Calculated properties

| Compound | Space group | Theory | Result |
|---|---|---|---|
| tetragonal Ir2MgMn | P4/mmm | r2SCAN meta-GGA | EFG Vzz (Mg) 0.03 ×10²¹ V/m²; EFG Vzz (Ir) -5.75 ×10²¹ V/m² |
| rhombohedral Hf4Ir2Mn | R-3m | r2SCAN meta-GGA | EFG Vzz (Ir) -0.67 ×10²¹ V/m²; EFG asymmetry (Ir) 0.00 |
| hexagonal Ga2LaPt3 | P6/mmm | r2SCAN meta-GGA | EFG Vzz (La) 1.77 ×10²¹ V/m²; La quadrupolar coupling constant CQ (absolute value) 8.82 MHz; La NQR frequency ν_NQR (highest line) 1.89 MHz; EFG Vzz (Pt) 3.71 ×10²¹ V/m²; EFG asymmetry (Pt) 0.56 |
| tetragonal InPtSc2 | P4/mmm | r2SCAN meta-GGA | EFG Vzz (Pt) 3.64 ×10²¹ V/m²; EFG asymmetry (Pt) 0.00 |